Simulation summary

Crystal & Space group & Case & Method & Theoretical smallest direct gap [eV] & experiment \\
\hline
6H-SiC & P63mc & started as P63mc (form 2) & PBE & 3.124 & SiC (3C, F-43m): smallest direct gap = 5.8 eV (X5v-X1c critical point transition, assigned with band calculation, reflectivity) \\
Ti2HfBa3O9 & Pmm2 & +0.8% isotropic strain within the (001) plane & WC & 2.439 & - \\